Computed values

* the reaction Ni(tmeda)Cl* → NiCl* + tmeda* on Al-terminated Ni2Al3(10-11), tmeda: tetramethylethylenediamine: rev-vdW-DF2 (remark: the saddle is mainly another motion than the bond's breaking) d_TS(Ni-N), breaking bond 3.12 Å, abs(ν_imag) at the TS, rigid slab 21 cm⁻¹, net charge on the adsorbate at the saddle point (Bader partitioning) -2.45 e, ZPE correction to the forward barrier -0.05 eV